Computed values

[RPBE//rev-vdW-DF2] the reaction CH3CH2OH* → CH3CHOH* + H* on Ru(0001) precovered with 2.9 CH2CHCH2 per nm², 1.02 nm² cell (remark: the reactant is unbound in this method, so this means little): activation energy from the adsorbed reactant = 1.16 eV